With collision theory for hard spheres 5 Å across, we obtain for the ligand redistribution InHCl2(g) + AlH3(g) → InH2Cl(g) + AlH2Cl(g) (remark: not checked against measurements; no saddle was found, and the real rate may be far lower; the pair may be trapped as a complex) a log10 of the upper-bound bimolecular rate constant in cm³/(molecule·s) at 100 °C (high-pressure limit) of -9.4, a log10 of the upper-bound bimolecular rate constant in cm³/(molecule·s) at 200 °C (high-pressure limit) of -9.3, a log10 of the upper-bound bimolecular rate constant in cm³/(molecule·s) at 300 °C (high-pressure limit) of -9.3 and a log10 of the upper-bound bimolecular rate constant in cm³/(molecule·s) at 400 °C (high-pressure limit) of -9.2.

Calculations on V-doped 3C-SiC (F-43m) with 3.12% of the Si sites substituted (1.5×10²¹ cm⁻³) (periodic array of neutral dopants, at the undoped r2SCAN lattice, site symmetry -42m, no spin-orbit coupling) with LAK on r2SCAN geometries (remark: not checked against measurements; another form is close in energy, and other methods may prefer it) yield a projection of the CBM state onto V of 11 % and a conduction band edge spin splitting (minority minus majority) of 0.031 eV.